With an optimally tuned hybrid (PBE-based, with a spin-orbit correction), we obtain for perovskite barium tin oxide a theoretical optimally tuned hybrid-functional separation between the lowest direct gap and the fundamental gap of 0.38 eV. Calculations on Ga2SiSe [I-42d] with an optimally tuned hybrid (PBE-based, with a spin-orbit correction) yield a theoretical optimally tuned hybrid-functional separation between the lowest direct gap and the fundamental gap of 0.10 eV. Calculations on Tl2SnSb2Se6 [P-3, no. 147] with an optimally tuned hybrid (PBE-based, with a spin-orbit correction) yield a theoretical optimally tuned hybrid-functional separation between the lowest direct gap and the fundamental gap of 0.24 eV. With an optimally tuned hybrid (PBE-based, with a spin-orbit correction), we obtain for Sr2SiS4 [P21/m] a theoretical optimally tuned hybrid-functional separation between the lowest direct gap and the fundamental gap of 0.21 eV. Calculations on Cu2SiSe3 [Cc, no. 9] with an optimally tuned hybrid (PBE-based, with a spin-orbit correction) yield a theoretical optimally tuned hybrid-functional separation between the lowest direct gap and the fundamental gap of 0.00 eV. Calculations on Ag2CuVTe4 [P-42m, no. 111] with an optimally tuned hybrid (PBE-based, with a spin-orbit correction) yield a theoretical optimally tuned hybrid-functional separation between the lowest direct gap and the fundamental gap of 0.31 eV. Calculations on NaGaSi2O6 [C2/c] with an optimally tuned hybrid (PBE-based, with a spin-orbit correction) yield a theoretical optimally tuned hybrid-functional separation between the lowest direct gap and the fundamental gap of 0.11 eV. Calculations on icosahedral boron arsenide (B6As) with an optimally tuned hybrid (PBE-based, with a spin-orbit correction) yield a theoretical optimally tuned hybrid-functional separation between the lowest direct gap and the fundamental gap of 0.12 eV. With an optimally tuned hybrid (PBE-based, with a spin-orbit correction), we obtain for Ag2GaBSe4 [I-4, no. 82] a theoretical optimally tuned hybrid-functional separation between the lowest direct gap and the fundamental gap of 0.01 eV. With an optimally tuned hybrid (PBE-based, with a spin-orbit correction), we obtain for CdAsP [I212121] a theoretical optimally tuned hybrid-functional separation between the lowest direct gap and the fundamental gap of 0.61 eV. Calculations on Cu2MgSiS4 [Pmn21] with an optimally tuned hybrid (PBE-based, with a spin-orbit correction) yield a theoretical optimally tuned hybrid-functional separation between the lowest direct gap and the fundamental gap of 0.00 eV. With an optimally tuned hybrid (PBE-based, with a spin-orbit correction), we obtain for Pb2O3 [P21/c] a theoretical optimally tuned hybrid-functional separation between the lowest direct gap and the fundamental gap of 0.15 eV.